At the PBEsol level, TiVCu2Ge4 (No. 99) shows a volume per atom of 14.1 Å3/atom.
At the PBEsol level, Ca2PF (No. 59) shows a volume per atom of 20.7 Å3/atom.